Task: estimate the rev-vdW-DF2 result for decomposition of adsorbed Cu(CF<sub>3</sub>C(O)CC(CF<sub>3</sub>)O) to Cu* plus CF<sub>3</sub>C(O)CC(CF<sub>3</sub>)O* on the θ-CuAl<sub>2</sub>(101) surface terminated by Al and Cu (remark: this method puts whole depositions too far uphill).
Answer: reaction energy E<sub>rxn</sub>, non-interacting separate adsorbates -0.24 eV

Task: estimate the ωB97X-D3(BJ) result for the transition state for the insertion reaction SiBr<sub>4</sub> + SiHCl → SiHBrClSiBr<sub>3</sub> in the gas phase (singlet path).
Answer: absolute value of the imaginary frequency 203 cm^-1 and Hirshfeld group charge Q of the atoms originating from the first reactant 0.04 e

Task: estimate the transition-state theory on PBEsol with r²SCAN+rVV10's prefactor result for a single Au adatom at a close-packed step of Ir(100) (remark: the same calculation in r2SCAN+rVV10 missed its lab check on barriers).
Answer: hopping rate per path for step descent at 25 °C 0.27 s⁻¹, hopping rate per path for step descent at 100 °C 110 s⁻¹, hopping rate per path for step descent at 250 °C 94000 s⁻¹ and hopping rate per path for step descent at 400 °C 4e+06 s⁻¹

Q: What does r²SCAN+rVV10 give for a shorted capacitor of wurtzite Al0.67Sc0.33N (0001) between Ti-ended TiN(111) electrodes (8 cation planes thick, ordered alloy with zigzag chains of the rarer cation, rock-salt TiN strained to fit the film, abrupt single-domain model, with Al in place of all the outermost cations at its top interface, polarized toward the top interface) (remark: not checked against measurements; the electrode is strained by up to 5.6%)?
A: The electron barrier shift ΔΦ<sub>e</sub> at the upper interface (nonstoichiometric minus stoichiometric) is -0.07 eV.

Q: What does RPBE give for substitutional W on the Sc site at the Al<sub>3</sub>Sc(111)/Ti(0001) coincidence interface (one solute atom per 0.87 nm², matched at 1:4 surface cells, rotated by 0°, Ti strained by -1.6% and -1.6%) (remark: not checked against measurements; an idealized interface, with no sites tried inside the Ti)?
A: The lowest segregation energy, referenced to a substitutional site in bulk Al<sub>3</sub>Sc (negative values favour segregation) is -1.10 eV.

Task: estimate the rev-vdW-DF2 with HSE06 band edges result for a substitutional Ta impurity at the La site in C-type lanthanum oxide (on the 24d site with 6 O neighbours at a mean 2.45 Å, with the pure elements as reservoirs) (remark: a lower state may be missing; not checked against measurements).
Answer: ΔH<sub>f</sub> (E<sub>F</sub> = E<sub>VBM</sub> + E<sub>g</sub>/2) 0.77 eV and energetically most favorable charge state, Fermi level halfway between VBM and CBM 2 e

Q: What does optB86b-vdW on r²SCAN geometries give for the Sb–vacancy pair moving on the Ti sublattice in tetragonal Ti<sub>2</sub>CN (I4<sub>1</sub>/amd) (an ordered alloy) (remark: not checked against measurements; activation energies built on it missed their lab check)?
A: The 3D migration barrier is 4.41 eV and the highest saddle-point energy for solute jumps, relative to the most stable solute–vacancy pair is 2.61 eV.

Q: What does LAK on r²SCAN geometries give for an O atom (bonded to 2 Ga and 2 Zn; 2.55 Å from the defect) at an O vacancy holding two H (charge 0; as two H on metals; the missing O was bonded to 2 Ga and 1 Zn; nearest metals Ga at 1.8 Å, Ga at 1.9 Å, Zn at 2.5 Å, Ga at 2.6 Å and Zn at 3.2 Å) in a-In–Ga–Zn–O with cation ratio In:Ga:Zn = 1:3:6 (remark: such values missed their lab check; a learned potential made the glass)?
A: The ¹⁷O quadrupole coupling C_Q (eQV_zz/h) is 2.13 MHz.

Q: What does DD-RSH-CAM give for B on Al's site in InAl3P4 (P-43m) (an ordered alloy)?
A: The nearest-neighbor B-P distance (charge state 0) is 2.07 Å and the boron displacement from the lattice site in the 0 charge state is 0.01 Å.

Q: What does ωB97X-D3(BJ) give for gaseous Ti(CH3O)(CH3)Cp2?
A: The electric dipole moment is 1.33 D.

Q: What does DD-PBE0 on HSE06 geometries give for the La–Ta complex (La<sub>Hf</sub>–Ta<sub>Hf</sub>) in HZO (Pc) (polar orthorhombic phase, Hf and Zr in alternate (001) planes, charge -1, spin 1/2, about C1 symmetry, nucleus: La with 8 O at 2.22 to 2.96 Å, part of the defect, 3.79 Å from the atom with the most spin) (remark: hardly checked against measurements for such a metal; the isotropic part lacks core polarization)?
A: The A<sub>iso</sub>(¹³⁹La) is -3.00 MHz and the b(¹³⁹La) (A∥ = a<sub>iso</sub> + 2b) is 0.89 MHz.

Q: What does r2SCAN give for the Zr–Zr complex (Zr<sub>Hf</sub>–Zr<sub>Hf</sub>) in monoclinic hafnium oxide (charge 0)?
A: The average net Bader charge of 2 hafnium atoms at a distance of 5.0 Å from the defect centre is 2.65 e.

Q: What does rev-vdW-DF2 give for an antiparallel bilayer of GaSe-type AlSe on SnS2 sliding from AbC AccA to AbC BaaB stacking (sites lettered from the bottom, anions in capitals, strained to a common lattice) (remark: not checked against measurements; sensitive to the choice of valence shells)?
A: The interlayer binding energy (in AbC AccA stacking) is 16.86 meV/Å², the sliding barrier out of AbC AccA stacking is 18.98 meV per unit cell, the ΔE/A for sliding out of AbC AccA stacking is 1.587 meV Å⁻², the activation energy for interlayer sliding from AbC BaaB stacking is 11.79 meV per unit cell and the maximum interlayer shear stress for sliding out of AbC AccA stacking is 340 MPa.

Q: What does ωB97M-V/SMD//B3LYP-D4 with no outer waters give for the solution equilibrium Br^- + [Co(H<sub>2</sub>O)<sub>6</sub>]^3+ <=> [CoBr(H<sub>2</sub>O)<sub>5</sub>]^2+ + H<sub>2</sub>O with water as the solvent (remark: this method missed its lab check; the method's mean absolute error on like measurements is 9.3 log units; a species may have a lower form)?
A: The binding constant expressed as log10 K at 25 °C is 11.3 and the standard reaction Gibbs energy at 25 °C is -64.7 kJ mol⁻¹.

Task: estimate the ωB97M-V//ωB97X-D3(BJ) result for gas-phase ligand exchange between WHCl<sub>4</sub> and AlH<sub>3</sub> to form WH<sub>2</sub>Cl<sub>3</sub> and AlH<sub>2</sub>Cl (remark: not checked against measurements; a structure keeps a stray imaginary mode; strong spin-orbit coupling is left out).
Answer: ΔH<sub>rxn</sub> at 298 K -91.7 kJ mol⁻¹, Gibbs free energy change for the reaction at 100 °C and 1 bar -101.8 kJ mol⁻¹, Gibbs free energy change for the reaction at 200 °C and 1 bar -104.5 kJ mol⁻¹, Gibbs free energy change for the reaction at 300 °C and 1 bar -107.2 kJ mol⁻¹ and Gibbs free energy change for the reaction at 400 °C and 1 bar -109.9 kJ mol⁻¹

Q: What does PBEsol give for TiO<sub>2</sub> in the rutile structure with Ti partially replaced by Ga and W (2 and 1, respectively, in 16 formula units) (lowest arrangement found, stress-free, space group Fmm2, the ideal rutile cell's axes a ≤ b, single domain at 0 K and fixed strain) (remark: the same calculation in r2SCAN+rVV10 missed its lab check; the cell is polar, so this may be a frozen ferroelectric's response; undoped rutile TiO2 comes out much too soft)?
A: The dielectric constant along b between fields of ±1 MV/cm is 201, the induced dielectric polarization P<sub>ind</sub> (E ∥ b, 1 MV/cm) is 17.70 μC/cm² and the volumetric capacitive energy density at 1 MV cm⁻¹ along b is 6.29 J/cm³.

Task: estimate the HISS result for interstitial O near the interface of nitrided SiO2 on Si(110) (9.4 Å into the Si from interface 2, bonded to 2 Si at charge 0, Fermi level at the VBM of Si, against O2 molecules) (remark: one site in one model; not checked against measurements).
Answer: defect formation energy E<sub>f</sub> for q = 0 -2.99 eV

Q: What does PBEsol ΔSCF on r²SCAN+rVV10 geometries give for a C atom (in C12H33N4Zr; bonded to 3 H and C; one of 4 alike) of reacted Zr(NEtMe)4 (turned into C12H33N4Zr (with H from the slab, on Ga and O)) on amorphous InGaZnO<sub>4</sub> with 6.9 OH groups/nm² (coverage 0.43 per nm²) (remark: its lab check passed, but had no case like this; one small patch, and a learned potential made the glass; the surface is metastable, as it has a lower form; other products may be lower)?
A: The C 1s binding energy (referenced to the vacuum level of the adsorbate-free surface, calibrated to one measured line) is 289.57 eV.

Q: What does HSEsol give for a vacancy of Be next to a vacancy of Be in wurtzite BeO (P63mc) (in its lowest form at each charge) (remark: not checked against measurements)?
A: The lowest eigenvalue of the elastic dipole tensor in charge state 0 (positive for lattice expansion) is 0.4 eV, the median of the three elastic dipole tensor eigenvalues for the defect with charge 0 (positive when the crystal tends to expand) is 6.7 eV and the largest eigenvalue of the defect force-dipole tensor at charge 0 (positive when the defect expands the lattice) is 11.1 eV.

Q: What does HSE06 give for an adatom of Re on free-standing monolayer 2H-WSe2 (remark: the same atoms are lower as another defect; not checked against measurements)?
A: The binding energy of the free neutral atom to the sheet (positive if bound) is 0.74 eV.

Q: What does ωB97X-D3(BJ) give for the transition state of the gas-phase protolysis MoHCp(CO)3 + N2H4 → MoH(NH2NH)(CO)3 + CpH (singlet path)?
A: The absolute value of the imaginary frequency is 1310 cm^-1 and the Hirshfeld group charge Q of the atoms originating from the first reactant is -0.15 e.

Task: estimate the rev-vdW-DF2 result for SiH2CH3 adsorbed on Si-terminated CoSi2(111) precovered with 6.3 CH2CHCH2 per nm² (1.12 nm² cell) (remark: the surface itself rearranges; the layer rearranges into a higher form than its reference, and a lower one may exist; the search may have missed a lower arrangement of the layer).
Answer: net Bader charge of the adsorbate -0.05 e, adsorption-induced work function change -0.04 eV and highest-frequency harmonic mode of the adsorbate 3059 cm^-1

Task: estimate the LDA result for Ga-doped polar orthorhombic Hf<sub>0.25</sub>Zr<sub>0.75</sub>O<sub>2</sub> (Pca2₁) with Ga on 6.25% of cation sites and charge-compensating vacancies on 1.56% of O sites (stress-free, one quasi-random Zr23Hf7Ga2O63 cell, uniform polarization reversal with the polar and spacer layers swapping roles) (remark: the same calculation in r2SCAN+rVV10 missed its lab check; real films switch at far lower fields).
Answer: intrinsic coercive field for forward switching, from the steepest slope of the energy path 7.8 MV/cm and backward-switching intrinsic E<sub>c</sub>, from the steepest gradient of the energy–polarization path 4.6 MV/cm

Task: estimate the PBEsol result for titanium cluster (n = 6) on a monolayer MoSe<sub>2</sub> support (unreacted with the surface) (remark: the same calculation in r2SCAN+rVV10 missed its lab check; rests on an intact structure that is metastable against reacting with the surface).
Answer: E(heaped or upright) − E(flat-lying) -1.02 eV